Within BLYP, NbIr2 in P6/mmm is found to have a density of electronic states g(E) within roughly 0.2 eV on either side of the Fermi level of 1.247 states/eV per atom, an average Fermi velocity of 4.385 10⁵ m/s, a G_H of 47.95 GPa, an aggregate Young's modulus Y (VRH) of 135.5 GPa, an elastic modulus C11 of 383.0 GPa and an elastic modulus C12 of 322.3 GPa.

Within DFT-r2SCAN, Mo3V5 in P4/mmm, No. 123 (+1.2% uniaxial strain along [001]) is found to have a density of electronic states g(E) within roughly 0.2 eV on either side of the Fermi level of 1.062 states/eV per atom, an E(ε) − E(0) of 1.498 meV/atom and a uniaxial stress σ (positive in tension) of 2.720 GPa.